Al9Lu2Gd4SiO23N [No. 5] by an estimate of Ce³⁺'s light (r2SCAN+U ΔSCF and a learned potential's force constants) => predicted Stokes shift ΔS of the Ce³⁺ activator 0.36 eV, est. emission FWHM per band (Ce³⁺ doublet, 300 K) 265 meV
MoTaSn16Zr6O48 [No. 162] by HSE06 hybrid DFT => computed band gap 2.20 eV
MgZnAl4As4Te2 [Pmc21] by r2SCAN meta-GGA => shear modulus G 32 GPa, tensile modulus 81 GPa
ZrHf2Sc2Si3 [No. 127] by r2SCAN meta-GGA => ρ_calc 6.78 g/cm^3, ΔE vs. competing phases 110 meV per atom, atomisation energy per atom 5.80 eV/atom, density of states at the Fermi energy 0.63 per eV per atom
alpha-V2Mn2O7 [No. 2] by r2SCAN+U => shear modulus G 34 GPa, tensile modulus 91 GPa
PtIrRh [No. 164] by r2SCAN meta-GGA => shear modulus G 132 GPa, tensile modulus 346 GPa
VS3 [No. 11] by r2SCAN+rVV10 => shear modulus G 25 GPa, tensile modulus 64 GPa
ScMn4N5 [No. 71] by r2SCAN meta-GGA => net spin moment 0.00 μB/atom
BaPbAl4O14B4 [No. 2] by r2SCAN meta-GGA => net spin moment 0.00 μB/atom
NiCoSi4(11-20) slab [No. 166], without spin polarization by r2SCAN meta-GGA => surface energy σ 1.73 J/m^2
Al3CoO6(110) slab [No. 3], without spin polarization by r2SCAN meta-GGA => surface energy σ 1.93 J/m^2
MoIn23As7Te24Se [No. 8] by r2SCAN+rVV10 (remark: the magnetic order is undecided) => maximum local magnetic moment 2.50 μB, saturation magnetisation μ_0M_s 0.02 T, E(lowest non-FM order) − E(FM) 0.0 meV per magnetic atom